First-principles data

HgMg$_{2}$F$_{6}$ in Pmn2$_{1}$, No. 31 was studied in r2SCAN, where its formation energy per atom equals -3.06 eV/atom. IrTi$_{3}$C$_{2}$ in P6$_{3}$/mmc, No. 194 was studied in r2SCAN, where its formation energy per atom equals -0.90 eV/atom.